First-principles data

W$_2$Mn$_3$Fe (P6$_3$/mmc, no. 194) was studied in r²SCAN, where its magnetic moment per atom equals 0.0 μ_B/atom. RhPdPt$_2$ (R-3m, no. 166) was studied in r²SCAN, where its magnetic moment per atom equals 0.6 μ_B/atom. V3WRh6 (P21/m) was studied in r²SCAN, where its magnetic moment per atom equals 0.0 μ_B/atom. Cr2FeIr (Immm) was studied in r²SCAN, where its magnetic moment per atom equals 0.0 μ_B/atom. Fe$_4$Rh (I4/mmm, no. 139) was studied in r²SCAN, where its magnetic moment per atom equals 2.5 μ_B/atom. Experiment gives Fe0.8Rh0.2 (alloy) a saturation moment per atom of 2.42 μB. K$_2$NpSnS$_4$ (P2/m, no. 10) was studied in r2SCAN+rVV10, where its magnetic moment per atom equals 0.0 μ_B/atom. Within r²SCAN, Fr3NaCd2F9 (P-3m1) is found to have a magnetic moment per atom of 0.1 μ_B/atom. Within r²SCAN, FeRu$_6$Ga$_5$ (Cmmm, no. 65) is found to have a magnetic moment per atom of 0.0 μ_B/atom. Within r2SCAN+U, AgNi(O2)2 (P-1) is found to have a magnetic moment per atom of 0.0 μ_B/atom. Within r2SCAN+U, KLiCeBr$_5$ (C2/c, no. 15) is found to have a magnetic moment per atom of 0.0 μ_B/atom. NaTl$_3$Cu$_4$Te$_2$O$_{12}$ (C2/m, no. 12) was studied in r²SCAN, where its magnetic moment per atom equals 0.0 μ_B/atom. Within r2SCAN+U, Tl$_2$AcPu$_3$O$_{12}$ (C2/m, no. 12) is found to have a magnetic moment per atom of 0.1 μ_B/atom.